RbCuAuCl6 [P1, no. 1] by r2SCAN+U+rVV10 → E_above_hull 84 meV atom⁻¹, theoretical density 3.78 g cm⁻³, DFT+SOC formation energy -0.913 eV atom⁻¹
CsRbAuAs [Ama2, no. 40] by r2SCAN+rVV10 shifted to the HSE06 gap → computed blueshift of the absorption onset from the bandgap 0.24 eV, direct optical absorption onset E_onset at 10 μm⁻¹ 2.23 eV, α_direct at λ = 589 nm 4.2 per μm, ideal solar cell efficiency for a 0.5 μm thick absorber with direct absorption only 25.0 %